Calculated properties

When Si2GeSn in Cm ((001) biaxial strain, ε = +1%) is calculated with GGA-PBE, the density of electronic states g(E) within roughly 0.4 eV on either side of the Fermi level is 0.087 states/eV per atom, the ΔE vs. the undeformed cell is 2.291 meV per atom and the ⟨σ∥⟩ (tension positive) is 1.457 GPa.
We ran r²SCAN on Au4GaAl7 in R3m and found that its density of electronic states g(E) within roughly 0.4 eV on either side of the Fermi level is 0.281 states/eV per atom.
When Mo3ReS8 in P-6m2 (at 0.5 GPa) is calculated with GGA-PBEsol, the density of electronic states g(E) within roughly 0.4 eV on either side of the Fermi level is 0.252 states/eV per atom.
When Ga4Al3N4As3 in Cm (constrained to the Ga4Al3N4P3 lattice) is calculated with PBE+D4, the density of electronic states g(E) within roughly 0.4 eV on either side of the Fermi level is 0.060 states/eV per atom.